Simulation summary

Within r²SCAN, a S dopant on a N site in YAl3N4 (Cm) (ordered alloy, Wyckoff position 2a, coordinated by 4 Al at an average distance of 2.02 Å) is found to have a S–Al nearest-neighbour bond length for charge +1 of 2.32 Å and a sulfur displacement from the lattice site in the +1 charge state of 0.06 Å.
Within DD-RSH-CAM, S on N's site in ScAl7N8 (Cm) (an ordered alloy, on the 2a site with 4 Al neighbours at a mean 1.94 Å) is found to have a S–Al nearest-neighbour bond length for charge +1 of 2.25 Å and a sulfur displacement from the lattice site in the +1 charge state of 0.07 Å.